According to ωB97X-D3(BJ), gaseous RuH(SiHCl2)(chd)(CO)2 (chd: 1,3-cyclohexadiene) (remark: a species has a lower, rearranged form) has a dipole moment of 5.16 D.

At the ωB97M-V without VV10//ωB97X-D3(BJ) level, gaseous BHMe2 (name: dimethylborane) shows a dipole moment of 0.42 D.

According to PBE0-D3(BJ), gaseous HfH2 has a dipole moment of 1.27 D, a highest occupied molecular orbital eigenvalue, ε_HOMO of -5.22 eV, a theoretical E_LUMO − E_HOMO of 3.39 eV, a zero point energy of 23.9 kJ mol⁻¹, a molar entropy under standard conditions of pressure, 298 K of 235 J/(mol K) and a harmonic ν̃ of the most intense IR band of 1677 cm-1.

According to rev-vdW-DF2, gaseous Ag(C9H27Si4)(C11H20N2) (C9H27Si4 has SMILES C[Si](C)(C)[Si-]([Si](C)(C)C)[Si](C)(C)C, C11H20N2 has SMILES CC(C)(C)n1[c-][n+](C(C)(C)C)cc1) (from the crystal with space group P21/c, 4 formula units per primitive cell) has a dipole moment of 9.75 D, an average Ag-C bond distance of 2.149 Å and an average Ag-Si bond distance of 2.397 Å.

According to PBE0-D3(BJ), gaseous ZnMe(NHtBu) has a dipole moment of 0.10 D, a highest occupied molecular orbital eigenvalue, ε_HOMO of -5.96 eV, a theoretical E_LUMO − E_HOMO of 5.57 eV, a zero point energy of 453.4 kJ mol⁻¹, a molar entropy under standard conditions of pressure, 298 K of 427 J/(mol K) and a harmonic ν̃ of the most intense IR band of 1264 cm-1.

At the ωB97M-V without VV10//ωB97X-D3(BJ) level, gaseous SbMe2(iPr) (name: isopropyldimethylantimony) shows a dipole moment of 0.76 D.

At the scalar-relativistic r2SCAN level, the Be–Sr pair (neutral atoms, isolated) (lowest electronic state found, positive if the Sr end is positive) shows a dipole at 2.4 Å internuclear separation of 2.70 D, a dipole at 2.6 Å internuclear separation of 3.27 D, a dipole at 2.8 Å internuclear separation of 1.61 D and a dipole at 3 Å internuclear separation of 1.62 D.

At the ωB97M-V without VV10//ωB97X-D3(BJ) level, gaseous SiH(NMe2)3 (name: tris(dimethylamino)silane (3DMAS)) shows a dipole moment of 0.69 D.

At the PBE0-D3(BJ) level, gaseous [InH2Cl]2 shows a dipole moment of 0.01 D, a highest occupied molecular orbital eigenvalue, ε_HOMO of -8.32 eV, a theoretical E_LUMO − E_HOMO of 7.03 eV, a zero point energy of 73.6 kJ mol⁻¹, a molar entropy under standard conditions of pressure, 298 K of 389 J/(mol K) and a harmonic ν̃ of the most intense IR band of 1900 cm-1.

At the scalar-relativistic r2SCAN level, an isolated pair of neutral Cu and Ag atoms (lowest electronic state found, positive if the Ag end is positive) shows a dipole at 2.2 Å internuclear separation of 0.40 D.

According to PBE0-D3(BJ), gaseous ZnMe(nBu) has a dipole moment of 0.23 D, a highest occupied molecular orbital eigenvalue, ε_HOMO of -6.79 eV, a theoretical E_LUMO − E_HOMO of 6.49 eV, a zero point energy of 410.9 kJ mol⁻¹, a molar entropy under standard conditions of pressure, 298 K of 411 J/(mol K) and a harmonic ν̃ of the most intense IR band of 3009 cm-1.

According to ωB97M-V without VV10//ωB97X-D3(BJ), gaseous SiH2(PH3) (name: dihydrido(phosphine)silicon) has a dipole moment of 3.60 D.

At the ωB97X-D3(BJ) level, gaseous RuH(OSiH2OSiH2OH)(chd)(CO)2 (chd: 1,3-cyclohexadiene) shows a dipole moment of 4.31 D.

According to ωB97M-V without VV10//ωB97X-D3(BJ), gaseous ZnMe(OSiH3) (name: methyl(siloxo)zinc) has a dipole moment of 2.44 D.

According to PBE0-D3(BJ), gaseous LaCp2(iBu) has a dipole moment of 2.55 D, a highest occupied molecular orbital eigenvalue, ε_HOMO of -5.48 eV, a theoretical E_LUMO − E_HOMO of 4.28 eV, a zero point energy of 750.1 kJ mol⁻¹, a molar entropy under standard conditions of pressure, 298 K of 556 J/(mol K) and a harmonic ν̃ of the most intense IR band of 784 cm-1.

According to ωB97M-V without VV10//ωB97X-D3(BJ), gaseous CHCl=CHCl (name: (Z)-1,2-dichloroethylene) has a dipole moment of 1.84 D and a mean static electronic polarizability ⟨α⟩ of 8.13 Å3.

At the PBE0-D3(BJ) level, gaseous Ta(SiH3)F4 shows a dipole moment of 0.35 D, a highest occupied molecular orbital eigenvalue, ε_HOMO of -8.39 eV, a theoretical E_LUMO − E_HOMO of 5.92 eV, a zero point energy of 86.8 kJ mol⁻¹, a molar entropy under standard conditions of pressure, 298 K of 396 J/(mol K) and a harmonic ν̃ of the most intense IR band of 660 cm-1.

According to PBE0-D3(BJ), gaseous Fe(nacnac)2 (nacnac: N,N'-dimethyl-2,4-pentanediiminato) (remark: a ground state's spin is unsure) has a dipole moment of 0.00 D, a highest occupied molecular orbital eigenvalue, ε_HOMO of -4.68 eV, a theoretical E_LUMO − E_HOMO of 4.29 eV, a zero point energy of 1015.7 kJ mol⁻¹, a molar entropy under standard conditions of pressure, 298 K of 672 J/(mol K) and a harmonic ν̃ of the most intense IR band of 1540 cm-1.

According to ωB97M-V without VV10//ωB97X-D3(BJ), gaseous RhBr (name: rhodium monobromide) has a dipole moment of 5.43 D.

According to scalar-relativistic r2SCAN, the Ga–Re pair (neutral atoms, isolated) (lowest electronic state found, positive if the Re end is positive) has a dipole at 1.4 Å internuclear separation of 0.35 D, a dipole at 1.5 Å internuclear separation of 0.59 D, a dipole at 1.6 Å internuclear separation of 0.75 D, a dipole at 1.8 Å internuclear separation of 0.91 D, a dipole at 2 Å internuclear separation of 0.91 D and a dipole at 2.2 Å internuclear separation of 0.86 D.

According to PBE0-D3(BJ), gaseous Hf(N(CH3)2)4 has an electric dipole moment of 0.01 D, an orbital energy of the HOMO, ε_HOMO of -5.77 eV, a theoretical frontier orbital energy gap of 5.47 eV, a zero-point vibration energy of 851.6 kJ mol⁻¹ and a molar entropy in the standard state at 298 K of 632 J/(mol K).

According to PBE0-D3(BJ), gaseous SnCl3(OtBu) has a dipole moment of 2.66 D, a highest occupied molecular orbital eigenvalue, ε_HOMO of -8.51 eV, a theoretical E_LUMO − E_HOMO of 5.91 eV, a zero point energy of 339.5 kJ mol⁻¹, a molar entropy under standard conditions of pressure, 298 K of 486 J/(mol K) and a harmonic ν̃ of the most intense IR band of 966 cm-1.

At the PBE0-D3(BJ) level, gaseous BMe2(dmp) (dmp: 3-dimethylaminopropyl) shows a dipole moment of 4.03 D, a highest occupied molecular orbital eigenvalue, ε_HOMO of -7.06 eV, a theoretical E_LUMO − E_HOMO of 6.73 eV, a zero point energy of 654.2 kJ mol⁻¹, a molar entropy under standard conditions of pressure, 298 K of 411 J/(mol K) and a harmonic ν̃ of the most intense IR band of 3069 cm-1.

At the ωB97M-V without VV10//ωB97X-D3(BJ) level, gaseous Fe(NO) (name: nitrosyliron) (remark: a ground state's spin is unsure; spin-contaminated) shows a dipole moment of 0.87 D.